Calculated properties

When substitutional tungsten on the hafnium site (W(Hf)) in ordered Hf0.5Zr0.5O2 [Pc, monoclinic] (polar orthorhombic phase, Hf and Zr in alternate (001) planes, charge 0, spin 1, about C1 symmetry, nucleus: W with 7 O at 2.03 to 2.26 Å, part of the defect and with the most spin) is calculated with r²SCAN on HSE06 geometries, the net spin within the atom's Voronoi cell is 1.473 electrons.
We ran G0W0@ωB97X-D3(BJ)//ωB97X-D3(BJ) on gaseous Rh(Me-amd)(CO)2 (name: dicarbonyl(N,N'-dimethylacetamidinato)rhodium) (remark: not checked against measurements) and found that its binding energy of occupied level 7 counted down from the HOMO, degenerate levels counted once is 11.2 eV, its binding energy of occupied level 8 counted down from the HOMO, degenerate levels counted once is 12.0 eV, its binding energy of occupied level 9 counted down from the HOMO, degenerate levels counted once is 13.7 eV, its binding energy of occupied level 10 counted down from the HOMO, degenerate levels counted once is 14.2 eV, its binding energy of occupied level 11 counted down from the HOMO, degenerate levels counted once is 14.5 eV and its binding energy of occupied level 12 counted down from the HOMO, degenerate levels counted once is 14.9 eV.